First-principles data

ligand detachment on Al-terminated NiAl(100) (Al(N(CH$_3$)$_2$) → Al + N(CH$_3$)$_2$, all species adsorbed) was studied in rev-vdW-DF2, where its stretched Al-N bond length in the TS geometry (bond breaking) equals 2.94 Å, its modulus of the imaginary harmonic frequency of the transition structure on a rigid slab equals 189 cm⁻¹, its net Bader charge of the adsorbate at the transition state equals -0.73 e and its change in forward activation energy on including zero-point energy equals -0.06 eV.